Computed values

We ran r2SCAN with HSE06 band edges on a N_Te center in Nb3Sb2Te5 (I-43m, No. 217) (Wyckoff position 12d at (0.25, 0.5, 0)) (remark: further charges may be stable) and found that its (1-/0) acceptor level above the valence band is 0.81 eV and its (1-/0) acceptor level below the conduction band is 0.44 eV.
When CsH3P2O6(011) (P-1, No. 2) (terminated by 2 H over half a plane of O and O) is calculated with r2SCAN meta-GGA, the isotropic part of the surface stress tensor (positive for tension) is 0.2 N/m.